Computed values

NaTaB4 in P6/mmm | the Boltzmann equation for a metal (r2SCAN, scaled by Ziman's formula, with PBEsol's spin-orbit correction) | phonon-limited resistivity at 77 K by Ziman's formula in r2SCAN, with any correction for spin-orbit coupling: 0.52 μΩ cm
rock-salt ScSb in Fm-3m | the Boltzmann equation for a metal (r2SCAN, scaled by Ziman's formula, with PBEsol's spin-orbit correction) | phonon-limited resistivity at 77 K by Ziman's formula in r2SCAN, with any correction for spin-orbit coupling: 2.36 μΩ cm
trigonal HfSc2N3 in P-3m1 | the Boltzmann equation for a metal (r2SCAN, scaled by Ziman's formula, with PBEsol's spin-orbit correction) | phonon-limited resistivity at 77 K by Ziman's formula in r2SCAN, with any correction for spin-orbit coupling: 0.77 μΩ cm
cubic Pt7Li in Fm-3m | the Boltzmann equation for a metal (r2SCAN, scaled by Ziman's formula, with PBEsol's spin-orbit correction) | phonon-limited resistivity at 77 K by Ziman's formula in r2SCAN, with any correction for spin-orbit coupling: 3.00 μΩ cm
tetragonal SnIn2ZnSr in I4mm | the Boltzmann equation for a metal (r2SCAN, scaled by Ziman's formula, with PBEsol's spin-orbit correction) | phonon-limited resistivity at 77 K by Ziman's formula in r2SCAN, with any correction for spin-orbit coupling: 7.78 μΩ cm
NiAs-type palladium monotelluride | the Boltzmann equation for a metal (r2SCAN, scaled by Ziman's formula, with PBEsol's spin-orbit correction) | phonon-limited resistivity at 77 K by Ziman's formula in r2SCAN, with any correction for spin-orbit coupling: 7.32 μΩ cm
Os2Al3 in I4/mmm | the Boltzmann equation for a metal (r2SCAN, scaled by Ziman's formula, with PBEsol's spin-orbit correction) | phonon-limited resistivity at 77 K by Ziman's formula in r2SCAN, with any correction for spin-orbit coupling: 3.02 μΩ cm
orthorhombic Sn2LiTe3 in Immm | the Boltzmann equation for a metal (r2SCAN, scaled by Ziman's formula, with PBEsol's spin-orbit correction) | phonon-limited resistivity at 77 K by Ziman's formula in r2SCAN, with any correction for spin-orbit coupling: 17.88 μΩ cm
TaW2C2 in R-3m | the Boltzmann equation for a metal (r2SCAN, scaled by Ziman's formula, with PBEsol's spin-orbit correction) | phonon-limited resistivity at 77 K by Ziman's formula in r2SCAN, with any correction for spin-orbit coupling: 4.12 μΩ cm
orthorhombic Nb2HfC2 in Immm | the Boltzmann equation for a metal (r2SCAN, scaled by Ziman's formula, with PBEsol's spin-orbit correction) | phonon-limited resistivity at 77 K by Ziman's formula in r2SCAN, with any correction for spin-orbit coupling: 1.95 μΩ cm
V4W3Al in Im-3m, spin-orbit: if heavy | the Boltzmann equation for a metal (r2SCAN, scaled by Ziman's formula, with PBEsol's spin-orbit correction) | phonon-limited resistivity at 77 K by Ziman's formula in r2SCAN, with any correction for spin-orbit coupling: 1.07 μΩ cm
hexagonal IrBa3 in P63/mcm | the Boltzmann equation for a metal (r2SCAN, scaled by Ziman's formula, with PBEsol's spin-orbit correction) | phonon-limited resistivity at 77 K by Ziman's formula in r2SCAN, with any correction for spin-orbit coupling: 11.13 μΩ cm
tetragonal Ir2Ta2La in I4/mmm | the Boltzmann equation for a metal (r2SCAN, scaled by Ziman's formula, with PBEsol's spin-orbit correction) | phonon-limited resistivity at 77 K by Ziman's formula in r2SCAN, with any correction for spin-orbit coupling: 3.55 μΩ cm
cubic Hf3CaN4 in Pm-3m, spin-orbit: if heavy | the Boltzmann equation for a metal (r2SCAN, scaled by Ziman's formula, with PBEsol's spin-orbit correction) | phonon-limited resistivity at 77 K by Ziman's formula in r2SCAN, with any correction for spin-orbit coupling: 2.18 μΩ cm
tetragonal Sn2Pb6Ba in P4/mmm | the Boltzmann equation for a metal (r2SCAN, scaled by Ziman's formula, with PBEsol's spin-orbit correction) | phonon-limited resistivity at 77 K by Ziman's formula in r2SCAN, with any correction for spin-orbit coupling: 26.26 μΩ cm
trigonal Y3As2Te in P-3m1 | the Boltzmann equation for a metal (r2SCAN, scaled by Ziman's formula, with PBEsol's spin-orbit correction) | phonon-limited resistivity at 77 K by Ziman's formula in r2SCAN, with any correction for spin-orbit coupling: 2.97 μΩ cm
orthorhombic SnPdY in Pnma | the Boltzmann equation for a metal (r2SCAN, scaled by Ziman's formula, with PBEsol's spin-orbit correction) | phonon-limited resistivity at 77 K by Ziman's formula in r2SCAN, with any correction for spin-orbit coupling: 7.11 μΩ cm
NaAuSb in F-43m | the Boltzmann equation for a metal (r2SCAN, scaled by Ziman's formula, with PBEsol's spin-orbit correction) | phonon-limited resistivity at 77 K by Ziman's formula in r2SCAN, with any correction for spin-orbit coupling: 5.20 μΩ cm
SrSn3 in R-3m | the Boltzmann equation for a metal (r2SCAN, scaled by Ziman's formula, with PBEsol's spin-orbit correction) | phonon-limited resistivity at 77 K by Ziman's formula in r2SCAN, with any correction for spin-orbit coupling: 21.68 μΩ cm
rhombohedral PtPdTe3 in R-3m | the Boltzmann equation for a metal (r2SCAN, scaled by Ziman's formula, with PBEsol's spin-orbit correction) | phonon-limited resistivity at 77 K by Ziman's formula in r2SCAN, with any correction for spin-orbit coupling: 7.16 μΩ cm
Ir5Pt4 in I4/mmm | the Boltzmann equation for a metal (r2SCAN, scaled by Ziman's formula, with PBEsol's spin-orbit correction) | phonon-limited resistivity at 77 K by Ziman's formula in r2SCAN, with any correction for spin-orbit coupling: 4.03 μΩ cm
monoclinic PdTe5 in P2/m | the Boltzmann equation for a metal (r2SCAN, scaled by Ziman's formula, with PBEsol's spin-orbit correction) | phonon-limited resistivity at 77 K by Ziman's formula in r2SCAN, with any correction for spin-orbit coupling: 11.59 μΩ cm
rhombohedral Nb2Hf2C3 in R-3m, spin-orbit: if heavy | the Boltzmann equation for a metal (r2SCAN, scaled by Ziman's formula, with PBEsol's spin-orbit correction) | phonon-limited resistivity at 77 K by Ziman's formula in r2SCAN, with any correction for spin-orbit coupling: 1.93 μΩ cm
Ti5Sn2C3 in R-3m | the Boltzmann equation for a metal (r2SCAN, scaled by Ziman's formula, with PBEsol's spin-orbit correction) | phonon-limited resistivity at 77 K by Ziman's formula in r2SCAN, with any correction for spin-orbit coupling: 1.41 μΩ cm